Calculated properties

* Mo7W (space group P4/mmm, No. 123), neutral tungsten vacancy defect, 32-atom cell: r²SCAN (remark: doubtful) density of electronic states g(E) within roughly 0.4 eV on either side of the Fermi level 0.568 states/eV per atom